{"formula": "V", "sg": "Im-3m", "case": "no spin", "xc": "r2SCAN", "density [g/cm³]": 6.38, "cohesive energy [eV/atom]": 4.67, "states at Fermi level [per eV per atom]": 1.67, "lab value": "V (Im-3m): cohesive energy = 120 kcal/mol (298 K); V (bcc, Im-3m): density = 6.1 g/cm³"}
{"formula": "α-Eu2GeS4", "xc": "PBE", "magnetic moment [μB per atom]": 2.00}
{"formula": "orthorhombic O3VY", "sg": "Pnma, #62", "xc": "PBE", "magnetic moment [μB per atom]": 0.40}
{"formula": "monoclinic AuI2Rb", "sg": "C2/m, #12", "xc": "r2SCAN+rVV10", "formation energy [eV per atom]": -0.82}
{"formula": "hexagonal B2V", "sg": "P63/mmc, #194", "xc": "r2SCAN", "formation energy [eV per atom]": -0.68, "lab value": "B2V (hexagonal, P6/mmm): formation enthalpy = -203.9 kJ/mol"}
{"formula": "cubic F6InNaTl2", "sg": "Fm-3m, #225", "xc": "r2SCAN+rVV10", "density [g/cm³]": 6.94, "energy above competing phases [meV/atom]": -44, "cohesive energy [eV/atom]": 3.95}
{"formula": "K2NiF4-type F4FeK2", "xc": "r2SCAN", "volume [Å³ per atom]": 15.9}
{"formula": "hexagonal Ga2LaPd3", "sg": "P6/mmm, #191", "xc": "r2SCAN", "volume [Å³ per atom]": 18.3}